Calculated properties

Formula, Space group, Case, Theory, Density of states within about 0.2 eV of the Fermi level [states/eV per atom], Spin polarisation near the Fermi level [%], Largest spin moment on one atom [μB], Energy relative to the unstrained cell [meV/atom], "Uniaxial stress, positive in tension [GPa]"
trigonal CoPdNi4, "P3m1, No. 156", "+2.4% uniaxial strain along [11-20], other dimensions held", GGA-PBEsol, 1.448, -74.99, 1.778, 7.397, 8.213